DFT results

r2SCAN+D3(BJ) gives C₁₆H₄Cl₄N₄ (P1̄) (remark: doubtful) a mean electron mass of 4.15 m_e.